Simulation summary

Crystal & System & Functional & Remark & Energy of adsorption before reaction, with negative values for bound states [eV] \\
\hline
Cl-covered Si(001)-2×1 & reaction SiH4(g) + Cl* → SiH3* + HCl(g) (exchange with a surface group; the two bonds swap partners) at a surface Ge atom next to Si, 2.36 nm² cell & rev-vdW-DF2//r2SCAN+rVV10 & not checked against measurements & -0.13 \\